First-principles data

Crystal  Space group  Functional  Log moment slope with log volume  Hydrostatic bulk modulus [GPa]
Ti3RhPd2  Pmmm  r²SCAN  2.48  173
Mo2FeTe4  P1  r2SCAN+rVV10  0.60  41.0
HfPtNiO6  P42nm  r2SCAN+U  2.66  166
GdNi4P2  P42/mnm  r²SCAN  0.11  177
V5CrFe4  P4/mmm  r²SCAN  2.58  110
Fe12As5  R32  r²SCAN  0.92  119
Pt9MnHf2  P4/mmm  r²SCAN  0.34  239
SrBa2  I4/mmm  r²SCAN  -0.02  9.7
Ni3Nb2Si  P63/mmc  r²SCAN  1.26  221
PtFeV6  Pm-3  r²SCAN  3.41  212
antiperovskite AlGd3C  -  r²SCAN  0.05  75.3
Fe4LaSr3O12  Im-3m  r2SCAN+U  0.14  172
AuNi3N  Pm-3m  r²SCAN  3.52  222
RhVSb  F-43m  r²SCAN  1.56  144
Ti4Sc3  P63/m  r²SCAN  5.74  74.4
La12In3Sn  P4/mmm  r²SCAN  8.73  38.0
Ru2ScBa3O9  P-3m1  r²SCAN  0.15  167